According to optB88-vdW, Mo3TaS8 (P-6m2) has a density of states within about 0.4 eV of the Fermi level of 0.179 states/eV per atom.

At the PBE+U level, Gd2Co2NiSi5 (C2/c) shows a lattice constant a of 10.92 Å, a lattice constant b of 11.42 Å, a lattice constant c of 5.593 Å and a β of the conventional cell of 119.3 °.